Task: estimate the PBE+U result for Hg3V5O14 (P31m).
Answer: enthalpy of formation -1.81 eV atom⁻¹

Task: estimate the MACE-MPA-0+D3(BJ) (machine-learned potential) result for In2Ga2AsSb3 (R3m).
Answer: enthalpy of formation -0.10 eV atom⁻¹

Task: estimate the revPBE result for Pt3Cu (Cmmm) (remark: doubtful: it includes the strain energy of another functional's geometry).
Answer: enthalpy of formation -0.09 eV atom⁻¹

Q: What does PBE+U give for MgCoGeO4 (Pnma)?
A: The enthalpy of formation is -2.19 eV atom⁻¹.

Task: estimate the DFT-LDA result for ZrSi (Cmcm).
Answer: enthalpy of formation -0.52 eV atom⁻¹
In the lab, ZrSi (phase not stated) shows a formation enthalpy of -154.9 kJ/mol.

Task: estimate the PBE+U result for TmV3CdO8 (Cc).
Answer: enthalpy of formation -2.64 eV atom⁻¹

Q: What does DFT (PBE) give for phenacite-type Ge3N4 (remark: doubtful: it includes the strain energy of another functional's geometry)?
A: The enthalpy of formation is -0.03 eV atom⁻¹.
In experiments on Ge3N4 (phase not stated), the formation enthalpy is -63 kJ/mol.

Task: estimate the PET-OMat-S (machine-learned potential) result for VFe5Co4 (P4/mmm).
Answer: enthalpy of formation -0.06 eV atom⁻¹

Task: estimate the PET-OMat-S (machine-learned potential) result for Mn3ZnTe4 (P-43m).
Answer: enthalpy of formation -0.19 eV atom⁻¹

Q: What does rSCAN give for KNaSbNbO6 (Pmmm) (remark: doubtful: it includes the strain energy of another functional's geometry)?
A: The enthalpy of formation is -2.23 eV atom⁻¹.

Q: What does MACE-MPA-0 (machine-learned potential) give for PbSnS2 (Fd-3m)?
A: The enthalpy of formation is -0.47 eV atom⁻¹.

Q: What does PBE+U give for LiV7O12 (C2/m)?
A: The enthalpy of formation is -2.37 eV atom⁻¹.

Task: estimate the PET-OMat-S (machine-learned potential) result for CoV2S2Se2 (Cm).
Answer: enthalpy of formation -0.69 eV atom⁻¹

Q: What does DFT (PBEsol) give for Cu2Tl2SSe3 (C2) (remark: doubtful: it includes the strain energy of another functional's geometry)?
A: The enthalpy of formation is -0.19 eV atom⁻¹.

Q: What does DFT (PBEsol) give for ordered RuGe0.25Si0.75 (R3)?
A: The enthalpy of formation is -0.60 eV atom⁻¹.

Task: estimate the PET-MAD-S 1.6 (machine-learned potential) result for In3Ga2AlSb6 (Cm).
Answer: enthalpy of formation -0.22 eV atom⁻¹

Task: estimate the PBE+U result for Ba4Fe3F14 (P-62m).
Answer: enthalpy of formation -3.51 eV atom⁻¹

Task: estimate the PET-OMAD-S (machine-learned potential) result for Zn6AlSb (R-3m).
Answer: enthalpy of formation 0.11 eV atom⁻¹

Task: estimate the PBE+U result for BaCr2Al2O7 (Cmcm).
Answer: enthalpy of formation -2.59 eV atom⁻¹

Q: What does DFT (PBEsol) give for V3Si (Fm-3m)?
A: The enthalpy of formation is -0.35 eV atom⁻¹.
In the lab, V3Si (cubic, Pm-3n) shows a formation enthalpy of -150.7 kJ/mol, or -0.3905 eV/atom.

Task: estimate the DFT-LDA result for AlBSb2 (Pmma).
Answer: enthalpy of formation 0.73 eV atom⁻¹

Task: estimate the PBE+U result for Sr2ScCoO5 (Ima2).
Answer: enthalpy of formation -2.92 eV atom⁻¹

Q: What does PET-OMat-S (machine-learned potential) give for Zn2SnS3 (P-3m1)?
A: The enthalpy of formation is -0.43 eV atom⁻¹.

Q: What does r2SCAN meta-GGA give for ScTaC2 (Fd-3m) (remark: doubtful: it includes the strain energy of another functional's geometry)?
A: The enthalpy of formation is -0.89 eV atom⁻¹.